Calculations on HfZrGe2O8 [P-42m] with LDA yield an effective mass of electrons of 0.27 mₑ.
With PBEsol, we obtain for AlGaN2 [P3m1] (+1.2% uniaxial strain along [11-20]) an effective mass of electrons of 0.23 mₑ.
With HSE06+D3, we obtain for tetragonal OCl2 [I4_1/amd, no. 141] an effective mass of electrons of 1.33 mₑ.
Calculations on CBr4N2S3 [Pna21] (at 2 GPa) with r²SCAN+D4 yield an effective mass of electrons of 3.91 mₑ.
With r2SCAN, we obtain for cubic intermetallic ScAuLiAl [F-43m, no. 216] an effective mass of electrons of 0.77 mₑ.
Calculations on monoclinic Si2C3 [C2/m, no. 12] (+2% uniaxial strain along [100], other dimensions held) with PBEsol yield an effective mass of electrons of 0.57 mₑ.
Calculations on triclinic strontium telluride Sr2Te3 [P-1, no. 2] with PBEsol yield an effective mass of electrons of 0.18 mₑ.
With r2SCAN, we obtain for tetragonal barium hafnium oxide Ba5Hf4O13 [I4/mmm, no. 139] an effective mass of electrons of 0.51 mₑ.
With LDA, we obtain for monoclinic cesium silver gold sulfide CsAg2AuS2 [C2/c, no. 15] (remark: doubtful) an effective mass of electrons of 0.46 mₑ.
With r2SCAN, we obtain for monoclinic titanium tin oxide Ti3SnO8 [P2, no. 3] (-0.75% uniaxial strain along [100]) an effective mass of electrons of 1.54 mₑ.
Calculations on SbNSe [P21/c] with r²SCAN+D3(BJ) yield an effective mass of electrons of 0.73 mₑ.
With r²SCAN+D3(BJ), we obtain for monoclinic C8H8Br4 [P2_1/c, no. 14] (+0.75% biaxial strain in the (001) plane) (remark: doubtful) an effective mass of electrons of 2.43 mₑ.
With r²SCAN+rVV10, we obtain for rhombohedral C3I3N3 [R-3c, no. 167] (at 3 GPa) an effective mass of electrons of 0.88 mₑ.
With r2SCAN, we obtain for tetragonal BaCa2GaO4F [I4/mcm, no. 140] (on the lattice of BaSr2GaO4F) an effective mass of electrons of 0.41 mₑ.
With HSE06, we obtain for rhombohedral Ca2AuO2Cl [R-3m, no. 166] (-2% biaxial strain in the (0001) plane) an effective mass of electrons of 0.51 mₑ.
Calculations on rhombohedral Cd3Mg2Se4Te [R3m, no. 160] with BEEF-vdW yield an effective mass of electrons of 0.11 mₑ.